Calculated properties

Cl_i in a-Ga-Zn-O (Ga:Zn = 5:1), mean over sites, Fermi level at the conduction band minimum, against ½Cl2
functional: HSE06 hybrid DFT
remark: a learned potential made the glass; not checked against measurements
E^f (q = -1): -1.13 eV

amorphous In-Ga-Zn oxide (In:Ga:Zn = 5:1:6), O atom (bonded to 1 In, 1 Ga and 1 Zn; 3.14 Å from the defect) at an O vacancy holding two H (charge +2; as one H on metal and a hydroxyl; the missing O was bonded to 2 In and 1 Ga; nearest metals Ga at 1.8 Å, In at 2.3 Å, In at 2.4 Å, Zn at 3.4 Å and Zn at 3.7 Å)
functional: HSE06 on r²SCAN geometries
remark: such values missed their lab check; a learned potential made the glass
¹⁷O QCC (C_Q): 4.54 MHz

wurtzite Al₀.₆₇Sc₀.₃₃N(0001) slab between two VN(001) contacts held at equal potential, 8 cation planes thick, ordered alloy with zigzag chains of the rarer cation, rock-salt VN strained to fit the film, abrupt single-domain model, planes counted from the interface that the polarization points away from
functional: r²SCAN+rVV10
remark: not checked against measurements
DOS at the Fermi level in cation layer 1: 0.020 per eV per cation
DOS at the Fermi level in cation layer 2: 0.0014 per eV per cation
DOS at the Fermi level in cation layer 3: 0.00017 per eV per cation
DOS at the Fermi level in cation layer 4: 3.9e-05 per eV per cation
DOS at the Fermi level in cation layer 5: 0.00012 per eV per cation
DOS at the Fermi level in cation layer 6: 0.00042 per eV per cation

the reaction MoH2Cp2* → MoH2(Cp)* + (Cp)* on Mo(111)
functional: harmonic transition-state theory on r²SCAN+rVV10//rev-vdW-DF2
remark: the same calculation in rev-vdW-DF2 missed its lab check on barriers; the barrier may be far too high, as the path may not begin at the reactant's lowest pose; it probably has a faster way to split; no saddle, as the path falls straight to the products
log10 of the reverse rate constant in s⁻¹ at 300 °C, per site at unit coverages: -2.9
log10 of the reactive sticking probability at 300 °C: 0.0